DFT results

Calculations on a sheet of ZrSSe (double layer, interlayer rotation 180°, S at the Se top site) with PBE+D3(BJ) (remark: doubtful) yield an electron affinity of 5.37 eV.
Calculations on Rb2Au6P2IBr (P3m1) (1:1 superlattice) with PBE yield a mean electron effective mass of 0.14 electron masses.